Simulation summary

According to hybrid DFT (HSE06), Y6Si2Te3S in C2/m, No. 12 has a computed band-gap energy of 0.00 eV.
At the r2SCAN+rVV10 shifted to the HSE06 gap level, C10H8BiCl3N2 in P-1 shows a refractive index n (λ → ∞) of 1.90, a high-frequency relative permittivity of 3.63, an optical constant n at 589 nm of 1.97, a Δn (long-wavelength limit) of 0.255, an optical anisotropy Δn (589 nm) of 0.295 and a reciprocal dispersive power of 18.
According to r2SCAN+rVV10, C5H4Br2S4 in P2_1/c, No. 14 has a splitting of the top two valence bands of 0.00 eV.
At the DFT (r2SCAN) level, PtF3 (platinum trifluoride) in R-3, No. 148 shows a hole effective mass mh* in the (001) plane of 2.9 mₑ and a hole effective mass along c of 3.7 mₑ.
At the r2SCAN+U shifted to the HSE06 gap level, Mo3O4(PO4)3 in P-1, No. 2 shows a refractive index n for 589 nm light polarised nearly normal to the b–c plane of 1.97, a refractive index at 36° from [001] at a wavelength of 589 nm of 2.09 and a real part of the refractive index at 589 nm with the electric field 46° off the b axis of 2.15.
According to r2SCAN+rVV10, K3La3ZrSe8 in R-3m, No. 166 has an average partial charge on potassium by Bader partitioning of 0.81 e, an average partial charge on lanthanum by Bader partitioning of 1.85 e, an average partial charge on zirconium by Bader partitioning of 2.10 e and an average partial charge on selenium by Bader partitioning of -1.26 e.
According to DFT (r2SCAN), HgBeS2 in Cm, No. 8 has a bandgap pressure coefficient αP of 25.8 meV/GPa, a computed band gap volume deformation potential of -1.90 eV, a computed direct-gap volume deformation potential aV of -1.90 eV and a modulus of hydrostatic compression of 73.4 GPa.
At the DFT (r2SCAN) level, CaAg3Au2 in C2/m, No. 12 shows a mean atoms-in-molecules (AIM) basin volume for Ca of 13.8 Å3, a mean atoms-in-molecules (AIM) basin volume for Ag of 18.6 Å3 and a mean atoms-in-molecules (AIM) basin volume for Au of 25.2 Å3.
According to DFT (r2SCAN), MgZr3Zn2 in P4/mmm, No. 123 has a formation energy of -0.17 eV per atom.
At the DFT (r2SCAN) level, Y2Mg2Zn15 in R-3m, No. 166 shows an imaginary part of the interband dielectric function at 0.5 eV of 101, an imaginary part of the interband dielectric function at 0.75 eV of 59, an imaginary part of the interband dielectric function at 1 eV of 40, an imaginary part of the interband dielectric function at 1.25 eV of 38, an imaginary part of the interband dielectric function at 1.5 eV of 33 and an imaginary part of the interband dielectric function at 2 eV of 33.
According to r2SCAN+rVV10, Bi8S3 in R-3m, No. 166 has a partial DOS of Bi 6s states at EF per eV and Bi atom of 0.006, a partial DOS of Bi 6p states at EF per eV and Bi atom of 0.065 and a partial DOS of S 3p states at EF per eV and S atom of 0.019.
According to r2SCAN+rVV10, C12H18Au2CuN6 in P21 has a principal component of the electric field gradient at the copper site of -12.1 ×10²¹ V/m², a η of the EFG at Cu of 0.24, a modulus of the copper nuclear quadrupole coupling e²Qq/h of 64.1 MHz and a highest ν_NQR(Cu) of 32.4 MHz.